Within DFT (r2SCAN), MnCoB2 (P-1) is found to have a K0 of 268 GPa.
BaNi2V2O8 (R-3) was studied in r2SCAN+U, where its K0 equals 76 GPa.